PBEsol on HSE06 geometries predicts that a La–Zr defect pair (La$_{Al}$–Zr$_{Al}$) in α-Al$_{2}$O$_{3}$ (space group No. 167) (charge 0, spin 1/2, about C3 symmetry, nucleus: Al with 6 O at 1.83 to 2.00 Å, 2.89 Å from the atom with the most spin, mean of 3 alike) has a quadrupole coupling eQVzz/h of ²⁷Al of 3.84 MHz and a net spin on the atom (in its Voronoi cell) of 0.003 electrons. r2SCAN on HSE06 geometries gives Li on Al's site next to Ti on Al's site in wurtzite AlN (space group P63mc) (charge 0, spin 1/2, about Cs symmetry, nucleus: Al with 4 N at 1.87 to 1.90 Å, 1.89 Å from the atom with the most spin) a quadrupole coupling eQVzz/h of ²⁷Al of 4.23 MHz and a net spin on the atom (in its Voronoi cell) of -0.002 electrons.